DFT results

| crystal | case | theory | remark | H–O separation at the saddle point for the bond that forms [Å] | Si–S separation at the saddle point for the bond that forms [Å] | S–H separation at the saddle point for the bond that breaks [Å] | Si–O separation at the saddle point for the bond that breaks [Å] | lower bound on the imaginary frequency of the transition state [1/cm] | ZPE contribution to the energy of the transition state measured from the separated reactants [eV] |
|---|---|---|---|---|---|---|---|---|---|
| methyl-functionalized amorphous SiO$_2$ (model of SiOCH) with 2.8 Si-CH$_3$/nm² and 1.4 OH/nm² | reaction OH* + CF3C2H4SH → C3H4F3S* + H2O, 1.45 nm² supercell | r²SCAN+rVV10 | one patch of a glass that a learned potential made; the slab may have a lower form | 1.11 | 2.45 | 1.77 | 1.79 | 511 | -0.01 |